Calculated properties

crystal	case	functional	remark	result
gallium zinc oxide (amorphous, 1 Ga per 5 Zn)	Zn atom (bonded to 4 O; 3.43 Å from the defect) at interstitial H (charge +1; as a hydroxyl; nearest metals Zn at 2.4 Å, Ga at 2.5 Å, Zn at 2.6 Å, Ga at 2.6 Å and Zn at 2.8 Å)	LAK on r²SCAN geometries	such values missed their lab check; a learned potential made the glass	quadrupole coupling C_Q of ⁶⁷Zn -25.0 MHz
indium zinc oxide (amorphous, 1 In per 2 Zn)	Zn atom (bonded to 4 O at 1.89 to 2.12 Å), quenched structure 5, no defects	DFT-r2SCAN	such values missed their lab check; a learned potential made the glass	quadrupole coupling C_Q of ⁶⁷Zn -14.3 MHz; field-gradient asymmetry η 0.47